Crystal	Symmetry	Case	Theory	Calculated smallest direct gap [eV]
Ga2InP2Sb	Imm2	uniaxial [010] strain of -0.75%	DD-PBE0	0.546
BaK2O7Ta2	I4/mmm	using the K2SrTa2O7 cell parameters	HSE03	3.589
Br2F4Rb2S	I4/mmm	-	SCAN0	2.743
AlB2P2Sb	P3m1	-	DFT (PBEsol)	0.555